Within r²SCAN, orthorhombic In2RhCa (space group Cmcm) is found to have a rhodium 4d occupation number per atom of 8.6, an occupied Rh 4d band centre relative to E_F of -2.03 eV, an indium 5s occupation number per atom of 1.2, an occupied In 5s band centre relative to E_F of -5.78 eV, an indium 5p occupation number per atom of 2.3 and an occupied In 5p band centre relative to E_F of -2.68 eV. Within r²SCAN, orthorhombic AuCuLa2 (space group Amm2) is found to have a lanthanum 5d occupation number per atom of 2.3, an occupied La 5d band centre relative to E_F of -1.88 eV, a lanthanum 4f occupation number per atom of 0.2, an occupied La 4f band centre relative to E_F of -1.84 eV, a copper 3d occupation number per atom of 9.7 and an occupied Cu 3d band centre relative to E_F of -3.06 eV. Rb4FeSe4 (space group P42/nmc) was studied in r2SCAN+rVV10, where its rubidium 4p occupation number per atom equals 6.0, its occupied Rb 4p band centre relative to E_F equals -10.82 eV, its iron 3d occupation number per atom equals 6.3, its occupied Fe 3d band centre relative to E_F equals -3.68 eV, its selenium 4p occupation number per atom equals 5.0 and its occupied Se 4p band centre relative to E_F equals -1.50 eV. monoclinic GaZnAg (space group C2/m) was studied in r²SCAN, where its gallium 4p occupation number per atom equals 2.6 and its occupied Ga 4p band centre relative to E_F equals -3.38 eV. orthorhombic Mo6W5Ta (space group Immm) was studied in r²SCAN, where its tantalum 5d occupation number per atom equals 3.9, its occupied Ta 5d band centre relative to E_F equals -2.72 eV, its tungsten 5d occupation number per atom equals 4.8, its occupied W 5d band centre relative to E_F equals -3.01 eV, its molybdenum 4d occupation number per atom equals 5.3 and its occupied Mo 4d band centre relative to E_F equals -2.91 eV. rhombohedral Ga4RhRu2Sc (space group R-3m) was studied in r²SCAN, where its scandium 3d occupation number per atom equals 2.0, its occupied Sc 3d band centre relative to E_F equals -2.37 eV, its ruthenium 4d occupation number per atom equals 7.5, its occupied Ru 4d band centre relative to E_F equals -2.11 eV, its rhodium 4d occupation number per atom equals 8.4 and its occupied Rh 4d band centre relative to E_F equals -2.86 eV. Within r²SCAN, Ti8AlSb2 (space group C2/m) is found to have an antimony 5p occupation number per atom of 3.8 and an occupied Sb 5p band centre relative to E_F of -3.74 eV. Within r²SCAN, YZrZn4 (space group Pmmm) is found to have an yttrium 4d occupation number per atom of 2.7, an occupied Y 4d band centre relative to E_F of -1.95 eV, a zirconium 4d occupation number per atom of 3.6, an occupied Zr 4d band centre relative to E_F of -1.54 eV, a zinc 3d occupation number per atom of 9.9 and an occupied Zn 3d band centre relative to E_F of -7.19 eV. Y2ScRh3 (space group Cmmm) was studied in r²SCAN, where its yttrium 4d occupation number per atom equals 2.0, its occupied Y 4d band centre relative to E_F equals -2.67 eV, its scandium 3d occupation number per atom equals 1.7, its occupied Sc 3d band centre relative to E_F equals -2.47 eV, its rhodium 4d occupation number per atom equals 8.4 and its occupied Rh 4d band centre relative to E_F equals -2.62 eV. Within r2SCAN+rVV10, monoclinic UPb2Rb3S6 (space group C2/m) is found to have a rubidium 4p occupation number per atom of 6.0, a mean energy of the filled rubidium 4p states measured from the valence band edge of -10.60 eV, a lead 6s occupation number per atom of 1.9, a mean energy of the filled lead 6s states measured from the valence band edge of -6.45 eV, a lead 6p occupation number per atom of 1.5 and a uranium 6d occupation number per atom of 2.6. Within r2SCAN+rVV10, monoclinic TiAg2Te3 (space group C2/m) is found to have a tellurium 5p occupation number per atom of 4.5 and a mean energy of the filled tellurium 5p states measured from the valence band edge of -2.98 eV. Mn2Ga2Sn (space group C2/m) was studied in r²SCAN, where its tin 5s occupation number per atom equals 1.4, its occupied Sn 5s band centre relative to E_F equals -8.13 eV, its tin 5p occupation number per atom equals 2.8 and its occupied Sn 5p band centre relative to E_F equals -3.68 eV. Within r²SCAN, LaNiSi2 (space group Cmcm) is found to have a lanthanum 5d occupation number per atom of 2.4, an occupied La 5d band centre relative to E_F of -2.79 eV, a lanthanum 4f occupation number per atom of 0.2, an occupied La 4f band centre relative to E_F of -1.92 eV, a nickel 3d occupation number per atom of 8.8 and an occupied Ni 3d band centre relative to E_F of -2.33 eV. Rh2O3(II)-type Ga2O3 was studied in r²SCAN, where its gallium 4s occupation number per atom equals 0.5, its mean energy of the filled gallium 4s states measured from the valence band edge equals -5.48 eV, its gallium 4p occupation number per atom equals 0.7, its mean energy of the filled gallium 4p states measured from the valence band edge equals -3.37 eV, its oxygen 2p occupation number per atom equals 4.9 and its mean energy of the filled oxygen 2p states measured from the valence band edge equals -2.27 eV. Within r²SCAN, orthorhombic Pd2RhSc4 (space group Cmmm) is found to have a scandium 3d occupation number per atom of 1.8, an occupied Sc 3d band centre relative to E_F of -2.03 eV, a rhodium 4d occupation number per atom of 8.4, an occupied Rh 4d band centre relative to E_F of -2.70 eV, a palladium 4d occupation number per atom of 9.3 and an occupied Pd 4d band centre relative to E_F of -3.90 eV. monoclinic In2PtLa8 (space group C2/m) was studied in r²SCAN, where its indium 5s occupation number per atom equals 1.1, its occupied In 5s band centre relative to E_F equals -5.38 eV, its indium 5p occupation number per atom equals 2.1 and its occupied In 5p band centre relative to E_F equals -1.40 eV.